According to ωB97X-D3(BJ), the vapor-phase ligand metathesis of MoO2Cl2 with AlH3 giving MoH(O)2Cl and AlH2Cl has a length of the reacting Mo–Cl bond in the first reactant of 2.24 Å, a Mayer's bond order for the reacting molybdenum-chlorine bond in the first-listed reactant of 1.00, a q(Mo) (Hirshfeld, reactant 1) of 0.89 e, a separation between the Al and H atoms of the second reactant's reacting bond of 1.59 Å, an Al-H Mayer BO (reacting bond, reactant 2) of 0.95 and a Hirshfeld partial charge on the Al atom of the second reactant of 0.49 e. According to RPBE, Cl segregant at the N-terminated Mo(110)/TiN(111) coincidence interface (solute coverage 1 atom per 0.98 nm², 14:13 coincidence cell, 0.8° rotation, TiN strained 0.2% and -2.7%) (remark: the same calculation in r2SCAN missed its lab check; an idealized interface, with no sites tried inside the TiN; the fracture surfaces are metastable) has a Rice-Wang change in cleavage work per impurity atom (negative when embrittling), impurity left on the TiN side of the cleaved interface of -3.78 eV. At the ωB97M-V//ωB97X-D3(BJ) level, Mg⁺ production from gas-phase MgH⁺ by loss of atomic hydrogen (remark: not checked against measurements) shows a dissociation energy at 0 K of 1.99 eV. According to B2GP-PLYP-D3(BJ)//ωB97X-D3(BJ), the gas-phase dissociative electron attachment e⁻ + ZrCpMe3 → ZrCpMe2⁻ + CH3 (remark: not checked against measurements; a ground state's spin is unsure) has a thermochemical onset at 0 K of 2.68 eV. According to rev-vdW-DF2//r²SCAN+rVV10, the reaction MoCl5 → MoCl4* + Cl* at a full inhibitor layer of C6H6 (bound by C6H6 → C6H5* + ½ H2; 2.7 per nm²), less one molecule per cell, on clean W(110) surface (in-plane cell area 1.48 nm²) (remark: not checked against measurements; from a constrained structure, not a true saddle; its electronic state is in doubt) has a ΔE‡ (from the adsorbed state) of 0.28 eV. At the ωB97X-D3(BJ) level, the TS for gas-phase activation of Si2H6 by RuCl2(CO)2 via oxidative addition to form Ru(SiH3)2Cl2(CO)2 (on the triplet potential energy surface) shows an absolute value of the imaginary frequency of 120 cm⁻¹, a Hirshfeld fragment charge (first reactant) of -0.08 e and a Nα − Nβ on the first reactant fragment of 1.68. According to RPBE, pseudomorphic osmium on rhenium (0001) (remark: the same calculation in r2SCAN+rVV10 missed its lab check on wetting) has a formation energy per atom of monolayer 1 relative to the unstrained bulk metal (negative = wetting) of -0.17 eV, a formation energy per atom of monolayer 2 relative to the unstrained bulk metal of 0.24 eV, a formation energy per atom of monolayer 3 relative to the unstrained bulk metal of -0.01 eV, a Δγ for the first monolayer, bulk-metal reference of -0.41 J m⁻², a binding energy per atom of the first monolayer relative to free atoms (positive = bound) of 7.77 eV and an energy cost per atom of placing the first monolayer in the second layer, with the substrate's top layer above it of 0.12 eV. According to DFT (PBEsol), diffusion of the Co vacancy along the coincidence interface of Si-terminated CoSi2(111) with β-Si3N4(0001) (4:1 coincidence cell, rotation angle 0°, Si3N4 strained by -1.2% and -1.2%) (remark: the same calculation in r2SCAN missed its lab check; an idealized interface) has an energy change on moving the defect from bulk CoSi2 to the boundary (negative if energetically favourable) of -0.74 eV. According to DD-PBE0 on HSE06 geometries, the Cu_Zr defect in monoclinic zirconium dioxide (charge 0, spin 1/2, about C1 symmetry, nucleus: Zr with 7 O at 2.08 to 2.18 Å, 2.08 Å from the atom with the most spin) (remark: hardly checked against measurements for such a metal; the isotropic part is numerically unsure by about 3 MHz; the isotropic part lacks core polarization) has an isotropic component of the ⁹¹Zr hyperfine tensor of 12.7 MHz. At the r²SCAN+rVV10 level, a free-standing (11-20) film of 3 cation layers cut from α (corundum, R-3c) Ga2O3 (indexed on a 5.0 × 5.0 × 13.4 Å cell, bare) (remark: not checked against measurements; it may have no barrier to the lower form; only metastable; the k-mesh can miss a band edge) shows an EA (bulk band edge, mean of both faces) of 5.19 eV. According to transition-state theory on rev-vdW-DF2//r²SCAN+rVV10, bis(ethylcyclopentadienyl)ruthenium adsorbed on a full inhibitor layer of aniline (bound by aniline → C6H6N* + ½ H2; 3.4 per nm²) on bare WC(0001), ending in W (cell footprint 0.88 nm², gas pressure set to 10 Pa) (remark: not checked against measurements; crowded by its periodic images; with estimated vibrations) has a log10 of the equilibrium fractional coverage of the molecular (non-dissociated) precursor state at 250 °C, ignoring its reactions of -6.1. At the transition-state theory on r²SCAN+rVV10 level, (1,3-cyclohexadiene)(p-cymene)ruthenium adsorbed on a full inhibitor layer of acetic acid (bound by AcOH + NH2* → C2H3O2* + NH3; 4.3 per nm²), less one molecule per cell, on amorphous Si3N4, surface groups: 4.3 NH2/nm² + 4.3 NH/nm² (in-plane cell area 1.16 nm²) (remark: not checked against measurements; one patch of a glass that a learned potential made; the slab has a lower form; with estimated vibrations) shows an Arrhenius desorption activation energy of the intact molecule at 250 °C of 0.96 eV, a log10 A (s⁻¹), molecular desorption, 250 °C of 18.9, a log10 of the first-order rate constant for molecular desorption in s⁻¹ at 150 °C of 7.5, a log10 of the first-order rate constant for molecular desorption in s⁻¹ at 250 °C of 9.7 and a log10 of the first-order rate constant for molecular desorption in s⁻¹ at 350 °C of 11.2. According to DFT (r2SCAN), C on O's site next to Si on Al's site in alpha-Al2O3 in R-3c (charge -1, C1 symmetry, atom: the defect's Si, with 1 C and 5 O as neighbours) has an ωE (stiffest axis, all other atoms clamped) of 605 cm⁻¹, a second-highest vibrational wavenumber from the single-atom partial Hessian (all other atoms frozen) of 441 cm⁻¹ and an Einstein wavenumber along the softest principal axis (all other atoms fixed) of 382 cm⁻¹. At the LDA on r²SCAN+rVV10 geometries level, Zr-for-Hf substitution at the (100)-plane 180° ferroelectric domain wall in o-phase (Pca2_1) Hf0.5Zr0.5O2 (tetragonal pattern preserved, polar layers aligned, layered cation ordering alternating along c, charge state 0, defect at (0, 0, 0) in the nonpolar parent cell, one defect per 51 Å² of wall area, wall motion with O remaining inside its cation tetrahedron) (remark: not checked against measurements; depends on the cell's width) shows a total barrier to moving the same area of domain wall with no defect present of 0.293 eV. According to scalar-relativistic ωB97M-V, a neutral Tc atom interacting with a neutral La atom in vacuum (lowest state identified, spin-unrestricted SCF) (remark: unlike r2SCAN's) has a number of unpaired electrons (nα − nβ) at r = 0.7 Å of 2. At the HSE06 on r²SCAN geometries level, an O atom (bonded to 2 In and 1 Zn; 2.79 Å from the defect) at an O vacancy holding one H (charge +1; as H on metal; the missing O was bonded to 1 In and 3 Zn; nearest metals Zn at 2.0 Å, In at 2.1 Å, Zn at 2.4 Å, Zn at 2.5 Å and Zn at 3.4 Å) in amorphous oxide with a metal composition of In:Ga:Zn = 3:1:2 (remark: such values missed their lab check; a learned potential made the glass) shows a ¹⁷O quadrupole coupling C_Q (eQV_zz/h) of 4.86 MHz. At the DFT (PBEsol) level, the Al_W substitutional defect at the (112) symmetric [1-10]-tilt grain boundary in C11b WSi2 (one impurity atom per 0.82 nm²) (remark: not checked against measurements) shows a lowest segregation energy, referenced to a substitutional site in bulk WSi2 (negative values favour segregation) of -1.50 eV. According to ωB97M-V//r²SCAN+rVV10, the reaction C2H2(g) → C2H2* (addition to dangling bonds; one C atom bonds to each site) at two neighbouring atoms of a step's edge (bare Si and bare Si) on otherwise H-covered 4H-SiC(000-1) with bilayer steps (2.62 nm² cell) (remark: not checked against measurements; a structure isn't fully relaxed; its electronic state is in doubt) has an E_ads before reaction (negative = bound) of -0.17 eV and a reaction energy relative to the separated reactants of -4.41 eV. At the rev-vdW-DF2 level, In_6 on low-temperature (α) cristobalite SiO2(101), 4.9 F·nm⁻² (lowest-energy isomer identified, without surface reaction) (remark: the same calculation in r2SCAN+rVV10 missed its lab check) shows an Eb = [n E_adatom/slab − E_cluster/slab − (n − 1) E_slab]/n of 1.31 eV, a single-atom removal energy, referenced to an isolated adatom on the surface of 2.11 eV, an Eb = (E_slab + n E_atom − E_cluster/slab)/n of 1.58 eV and a reaction energy for dissociation into adsorbed fragments of 4 and 2 atoms of 2.54 eV. According to r²SCAN+rVV10, the reaction Al-O + HF → Al-F + H-O of one molecule with one Al-O bond in amorphous Al2SiO5 (at one 1.72 Å bond picked for a low transition state, with the attacked Al bonded to 4 O, and the leaving O to 1 Si and 1 Al at an angle of 121° to the bond) (remark: barely checked against measurements; a learned potential made the glass; probably about 0.2 eV too low, to judge by coupled cluster on molecules; the search is unsure in glasses with a metal; next to no barrier is left with zero-point energy; the attacked bond doesn't fully break) has a reaction barrier measured from the molecule's most stable state beside the bond of 0.02 eV. According to scalar-relativistic r²SCAN, an isolated pair of neutral He and Ti atoms (lowest electronic state found, spin-unrestricted) has a S² expectation value at an internuclear distance of 0.25 Å of 6.00, a S² expectation value at an internuclear distance of 0.3 Å of 6.00, a S² expectation value at an internuclear distance of 0.35 Å of 6.00, a S² expectation value at an internuclear distance of 0.4 Å of 2.01, a S² expectation value at an internuclear distance of 0.45 Å of 2.01 and a S² expectation value at an internuclear distance of 0.5 Å of 2.01. According to ωB97X-D3(BJ), gaseous Mo(PhEt)(CO)3 (name: tricarbonyl(ethylbenzene)molybdenum) has a minimum center–ligand bond length r(Mo–C) of 1.983 Å, a maximum centre-to-ligand Mo–C distance of 2.341 Å, a ∠C–Mo–C of 88 deg, a smallest C-Mo-PhEt angle of 126 degrees and a largest C-Mo-PhEt angle of 127 degrees. According to DFT (r2SCAN), oxygen interstitial (O_i) in a-In-Ga-Zn-O with In:Ga:Zn = 1:3:2 (at a site where it rests at charge 0 as a peroxide ion, with O bonded to Ga at 1.87 Å, Zn at 2.13 Å, In at 2.46 Å, and O bonded to In at 2.18 Å, In at 2.26 Å, Fermi level at the conduction band minimum, against ½O2) (remark: a learned potential made the glass; not checked against measurements, and a related check on crystals missed; a single hole may be bound too weakly; one site in one model) has an E^f (q = -1) of -0.20 eV. At the hybrid DFT (HSE06) level, regular Ge-Ge bond near the GeO2/Ge(001) interface (1.1 Å into the Ge from interface 1, total charge 0, reaction: Ge-Ge + H2 → Ge-H + H-Ge) (remark: one path at one site in one model; the reactants have a lower arrangement; not checked against measurements) shows a relative energy of the initial state (zero: separated neutral site and H2 gas molecule) of 0.76 eV. According to r²SCAN molecular dynamics, the Si primary knock-on atom (PKA) in ordered Si0.5Ge0.5 in F-43m (144-atom simulation box at 0 K, 4 bonded Ge neighbours, impulse along [1 1 0.17] at 28° to the direction towards one of them, Si atom 3.9 Å forward along the recoil axis and 0.5 Å off it) has a maximum kinetic energy of any atom other than the PKA at a recoil energy of 6.91 eV of 2.0 eV, a maximum kinetic energy of any atom other than the PKA at a recoil energy of 8.29 eV of 2.4 eV, a maximum kinetic energy of any atom other than the PKA at a recoil energy of 9.95 eV of 2.8 eV, a maximum kinetic energy of any atom other than the PKA at a recoil energy of 11.9 eV of 3.3 eV, a maximum kinetic energy of any atom other than the PKA at a recoil energy of 14.3 eV of 3.8 eV and a maximum kinetic energy of any atom other than the PKA at a recoil energy of 17.2 eV of 4.5 eV. According to r²SCAN-D4//ωB97X-D3(BJ), the dissociation of SiF3(OCH2CF3) into SiF2(OCH2CF3) and F in the gas phase (remark: not checked against measurements) has a dissociation energy at 0 K of 6.83 eV. According to DFT (r2SCAN), an O atom (bonded to 2 In, 1 Ga and 1 Zn; 2.96 Å from the defect) at interstitial H (charge -1; as H on metal; nearest metals Zn at 1.7 Å, In at 1.8 Å, Zn at 2.9 Å, Ga at 3.2 Å and In at 3.4 Å) in a-InGaZnO4 cooled at a rate of 270 × 10¹² K/s (remark: such values missed their lab check; a learned potential made the glass; usually not the lowest form at this charge; includes a lasting rearrangement of the glass) has a ¹⁷O quadrupole coupling C_Q (eQV_zz/h) of 1.35 MHz and an EFG asymmetry parameter η of 0.51. At the DFT (r2SCAN) level, Si on Hf's site next to interstitial H in HfZrO4 in Pc (polar orthorhombic phase, Hf and Zr in alternate (001) planes, charge +1, C1 symmetry, local vibrational mode: the highest of 2, mainly a stretch of O-H) (remark: the structure may be metastable in r2SCAN) shows a harmonic vibrational wavenumber of 3516 cm⁻¹, a harmonic frequency with the defect's H replaced by D of 2556 cm⁻¹ and a harmonic LVM frequency with one ¹⁶O located 0.98 Å from the defect H replaced by ¹⁸O of 3505 cm⁻¹. At the DFT (LDA) level, Y-doped tetragonal HfO2 (P42/nmc, 6.25% cation substitution, 1.56% of O sites vacant for charge compensation) with dopants sequentially filling adjacent cation planes perpendicular to the b axis of the polar phase (unstrained Hf30Y2O63 supercell) (remark: the same calculation in r2SCAN+rVV10 missed its lab check; the tetragonal cell is distorted, and is tetragonal only on average) shows a relative energy (polar Pca2_1 phase = 0) of 32.0 meV per formula unit. At the ωB97X-D3(BJ) level, the transition state of the gas-phase protolysis WH2Cp2 + CH3OH → WH(CH3O)Cp2 + H2 (reaction path with spin multiplicity 1) shows a d(H–H) of the forming bond of 0.99 Å and a MBO(H–H) for the bond being formed of 0.56. At the RPBE on rescaled rev-vdW-DF2 geometries level, As_Rh in RhSi(011) (structure type MnP, Si termination, depth 0.5 Å) (As relaxes to an off-site position, axes chosen so that b < a < c) (remark: the same calculation in rev-vdW-DF2 missed its lab check on pure metals; metastable, as the impurity lies lower away from the site; reference state: a whole plane shifted sideways, so it may depend on the slab's size) shows a segregation energy relative to the equivalent site 3.3 Å below the surface (negative if this site is favored) of -1.36 eV. At the RPBE level, the Mo vacancy on Al-terminated C2/m Al8Mo3(100) (ideal bulk cut, most stable termination, unit cell with β = 101°) (remark: the same calculation in r2SCAN missed its lab check on pure metals' adatoms; a lower path may exist; uses lower magnetic states in which it wasn't relaxed) shows an activation energy for migration along [0-10] of 2.16 eV and a diffusion activation energy parallel to [0-10], including the defect formation energy, for the stoichiometric crystal at 300 °C of 2.65 eV.